Calculated properties

Within PET-OMat-S (machine-learned potential), Pb2Si3Ge5 (space group C2, #5) is found to have a cell volume per atom of 25.7 Å³ per atom.
Within SevenNet-l3i5 (machine-learned potential), Mg2CdZn3O6 (space group R3) is found to have a cell volume per atom of 13.0 Å³ per atom.
Within HSE06@PBE, W2MoS4Se2 (space group Cm, #8) is found to have a calculated lowest direct band-gap energy E_dir of 2.039 eV.
Zn3Cd2HgS6 (space group P1) was studied in GGA-PBE, where its conduction-band effective mass equals 0.13 mₑ.
the HfW(1 0 0) surface (space group Cmmm, #65) (10.0 Å thick layer) was studied in DFT-LDA, where its electron work function equals 3.89 eV.
Experimentally, WSi2 (hexagonal, P6222) has a band gap of 0.4 eV (film, thermal gap from intrinsic region above 800 K, metastable phase, sheet resistivity vs temperature). Within DFT-LDA, the tetragonal WSi2(1 1 0) surface (9.1 Å thick layer) is found to have a calculated VBM–CBM gap of 0.00 eV.
Within GGA-PBE, Zn substituting for Al in In3Al3SbP2As3 (space group P31m) (1 in 9) (remark: doubtful: it includes the strain energy of another functional's geometry) is found to have a ΔE_sub of 0.87 eV.
A 2D slab of α-TiCl3 (2L) was studied in r2SCAN+D3(BJ) (remark: doubtful: the reference from which the result counts may be unsound), where its cleaving energy equals 0.08 J/m^2.
Within GGA-PBEsol, a thin (110)-oriented layer of NiAl (thickness ≈ 14 Å, Fe substituted for the outermost Al) is found to have a DOS within ~0.2 eV of EF of 0.670 states/eV per atom, a DOS spin polarization near EF of -37.87 % and a largest local magnetic moment (spin contribution) of 2.992 Bohr magnetons.
Zinc replacing boron in calcite-type aluminum orthoborate (substitution level 1/8) was studied in WC (remark: doubtful: it includes the strain energy of another functional's geometry), where its ΔE_sub equals 6.34 eV.
Within GGA-PBEsol, the Ge_Si (q = 0) defect in Ni4GeSi (space group Pmn21, #31) (24-atom supercell) is found to have a mean outward relaxation of the nearest neighbours around the defect of 0.034 Å and a displacement d_max of the most displaced host atom of 0.062 Å.
the HfZrCN(11-20) surface (space group P3m1, #156) (6.4 Å thick layer) was studied in PET-MAD-S 1.6 (machine-learned potential), where its surface formation energy equals 2.93 J/m^2.
Within GGA-PBE, the (11-20) surface of GaTaC2 (space group R3m) (6.9 Å film) is found to have a calculated VBM–CBM gap of 0.63 eV.
the AgAlTe2(1 1 0) surface (space group I-42d, #122) (13.2 Å thick layer) was studied in PBEsol+D3(BJ), where its ionization energy equals 5.23 eV.
the Li4CaN2(1 1 0) surface (space group I41/amd, #141) (6.6 Å thick layer) was studied in GGA-PBEsol, where its calculated VBM–CBM gap equals 0.00 eV.
In3GaN4 (space group Cm, #8) was studied in PET-OMat-S (machine-learned potential), where its cell volume per atom equals 15.0 Å³ per atom.
A neutral S vacancy (site 2 of 4) in Ta3NbS8 (space group Cm) (24-atom cell) was studied in PBE+D3(BJ), where its mean outward relaxation of the nearest neighbours around the defect equals 0.177 Å and its displacement d_max of the most displaced host atom equals 0.404 Å.
the C14 Laves phase CaLi2(10-10) surface (5.3 Å thick layer) was studied in GGA-PBEsol, where its calculated VBM–CBM gap equals 0.00 eV.
AgAl (space group P-6m2, #187) was studied in PET-MAD-S 1.6 (machine-learned potential), where its formation energy equals -0.02 eV atom⁻¹.
Within GGA-PBE, the Va_O (q = 0) defect (site 1 of 3) in Sn3GeO8 (space group Immm, #71) (24-atom supercell) is found to have a calculated largest spacing between adjacent energy levels near the Fermi level of 1.034 eV and a calculated occupied-unoccupied gap of 1.034 eV.
Hg8S3Se3Te2 (space group P3m1, #156) was studied in DFT-LDA, where its cell parameter a equals 4.279 Å and its unit-cell parameter c equals 28.13 Å.
A thin (110)-oriented layer of GaSb (thickness ≈ 9 Å, As substituted for the outermost Sb) was studied in GGA-PBE, where its ionization energy equals 4.72 eV.
Within r2SCAN+D3(BJ), TiMoS4 (space group P-6m2) is found to have a formation energy of -1.22 eV atom⁻¹.
the TiNbSiGe(0 1 0) surface (space group Cm, #8) (5.4 Å thick layer) was studied in r²SCAN, where its DOS within ~0.2 eV of EF equals 0.597 states/eV per atom.